DFT results

crystal	space group	theory	remark	ΔH_mix relative to Sr5MgS6 (C2/m) and Sr5MgSe6 (C2/m) [meV per atom]
Sr5MgSeS5	Cm	HISS	doubtful: it includes the strain energy of another functional's geometry	4.098